formula; symmetry; case; method; remark; result; experimental value
Ni2 Ta1 Te3; -; Pd replacing Ni (Pd_Ni) (9-fold site) in a sheet, 1 in 12; DFT (PBEsol); doubtful: the result may have an error that comes from the set-up or the analysis; work function φ 4.6 eV; -
Mo4 S2 Se5 Te1; Pm; vanadium replacing Mo (next to 2 S, 3 Se and 1 Te), 1 in 16; r2SCAN+D3(BJ)+SOC; doubtful: it includes the strain energy of another functional's geometry; substitutional energy 0.0 eV; -
Au1 Br5 K2; C2/m; -; mBEEF; doubtful; hole effective mass m_h* harmonically averaged over directions 0.483 m0; -
As2 La4 O4 P2 Pd1 Pt3; Fmm2; -; HSE06 hybrid DFT; doubtful: it includes the strain energy of another functional's geometry; ΔH_f -2.1 eV/atom; -
Cu9 In2 Ti1; R-3m; Ge replacing In (Ge_In), 1 in 8; HSE06 hybrid DFT; -; density of electronic states g(E) within roughly 0.4 eV on either side of the Fermi level 0.383 states/eV per atom; -
GaAl6P4As3; Imm2; neutral As-on-Al antisite (next to 1 As and 3 P), 28-atom cell, from the pure elements; PET-OMat-S (machine-learned potential); -; formation enthalpy 2.4 eV; -
AlB2-type NbB2; P6/mmm; In replacing Nb (In_Nb), 1 in 8; TM; -; density of electronic states g(E) within roughly 0.4 eV on either side of the Fermi level 0.349 states/eV per atom; -
C1 Ge3 (11-20); R-3m; 5.4 Å film; r2SCAN meta-GGA; -; work function φ 4.5 eV; -
Hf2ZrTiN4; C2/m; -; DFT-LDA; -; density of electronic states g(E) within roughly 0.2 eV on either side of the Fermi level 0.366 states/eV per atom; -
Ir1 Mn1 Ti4; P4/mmm; Ag replacing Ir (Ag_Ir), 1 in 4; r2SCAN+rVV10; doubtful; net magnetic moment of the simulation cell (spin only) 4.413 μ_B; -
Br1 La1 O1; -; (101) thin film, about 14 Å thick, with Y for the outermost La; HSE06 hybrid DFT; -; calculated E_gap 4.4 eV; -
Cu1 Te2 Ti6; P-62m; -; DFT (PBEsol); -; density of electronic states g(E) within roughly 0.4 eV on either side of the Fermi level 0.884 states/eV per atom; -
La1 Se1 Sn1; P4/nmm; neutral antisite Sn on the La sublattice (Sn_La), 24-atom cell, from the pure elements; rev-vdW-DF2; doubtful: it includes the strain energy of another functional's geometry; formation enthalpy 3.9 eV; -
Au1 Rb3 Sn4; Pmmn; -; HSE06 hybrid DFT; -; "cell length a 7.297 Å; lattice parameter b 13.33 Å; c-axis lattice parameter 6.642 Å; D_calc 4.771 g/cm3; mean nearest-neighbour (NN) spacing 3.119 Å; min. internuclear distance 2.813 Å"; -
VRh2Ga; P4/mmm; neutral Ga-on-Rh antisite, 32-atom cell; DFT (PBEsol); -; density of electronic states g(E) within roughly 0.4 eV on either side of the Fermi level 0.640 states/eV per atom; -
Ga1 Ni1 Ru1 V1; I-4m2; -; r2SCAN meta-GGA; -; "density of electronic states g(E) within roughly 0.2 eV on either side of the Fermi level 0.574 states/eV per atom; Fermi-surface average of v_F 1.729 10⁵ m/s"; -
Mg2Cd2S3Te; R3m; I substituting for Te, 1 in 4; MACE-MPA-0 (machine-learned potential); -; substitutional energy -0.1 eV; -
NbCr2Se5S; Cm; -; r2SCAN+rVV10; -; volume per atom 21 Å³ per atom; -
Cu8 P1; I4/mmm; neutral vacancy on the Cu sublattice (V_Cu) (next to 11 Cu and 1 P), 27-atom cell, P-rich; r2SCAN meta-GGA; -; formation enthalpy 1.0 eV; -
Cd1 Hg3 Se5 Zn1 (010); Imm2; 8.5 Å film; r2SCAN+D4; doubtful: it includes the strain energy of another functional's geometry; E_surf 0.3 J/m^2; -
Sr5AgZn4; P4/mmm; (110) surface, 10.7 Å film; DFT (PBEsol); -; E_surf 0.6 J/m^2; -
MgMnRhPt; -; (110) film, about 9 Å thick; HSE06 hybrid DFT; -; total magnetic moment per atom 1.2 Bohr magnetons per atom; -
Al4 Co3 (11-20); R3m; 4.1 Å film; HISS; -; total magnetic moment per atom 0.8 Bohr magnetons per atom; -
Pt1 Se4; -; Ir replacing Pt (Ir_Pt) in a sheet, 1 in 4; r2SCAN meta-GGA; -; "cell length a 5.000 Å; lattice parameter b 6.890 Å; z_max − z_min of the atomic positions 3.816 Å; average of the 6 shortest interatomic distances from the doping site 2.487 Å; per-atom area change ΔA/A_0 -1.238 %"; -
Fe1 Nb2 Pd1 (110); P4/mmm; 4.0 Å film; HSE06 hybrid DFT; doubtful: it includes the strain energy of another functional's geometry; E_surf 2.3 J/m^2; -
In4 N5 Sc1 (010); Cm; 3.5 Å film; HISS; -; calculated lowest direct bandgap 2.484 eV; -
Hf1 Pd4 Pt3; C2/m; Ti replacing Hf (Ti_Hf), 1 in 4; HSE06 hybrid DFT; -; substitutional energy 1.0 eV; -
HfPdSi; P-62m; (10-10) surface, 18.9 Å film; HSE06 hybrid DFT; -; work function φ 4.2 eV; -
Se6 Te1 Ti2; -; vanadium replacing Te in a sheet, 1 in 5; r2SCAN meta-GGA; -; valence band maximum below the vacuum level 5.7 eV; -
wurtzite-stannite Ag2ZnGeS4; -; -; HSE06 hybrid DFT; -; "cell length a 7.514 Å; lattice parameter b 7.117 Å; c-axis lattice parameter 6.522 Å; D_calc 4.589 g/cm3; mean nearest-neighbour (NN) spacing 2.316 Å; min. internuclear distance 2.212 Å"; Ag2ZnGeS4 (tetragonal): density = 4.6799 g/cm³ (calculated from X-ray lattice parameters)
B1 Co6 Sn2; Fm-3m; -; DFT (PBEsol); -; "c44 119.4 GPa; maximum spin magnetic moment on a single atom 0.108 μ_B; ν_VRH 0.272; aggregate compressional wave velocity V_P 5.960 km/s; polycrystalline shear wave velocity 3.335 km/s; Debye temperature (elastic) 490.4 K"; -
Ce2 N2 Se1 (10-11); P-3m1; 15.1 Å film; r2SCAN meta-GGA; -; E_surf 1.3 J/m^2; -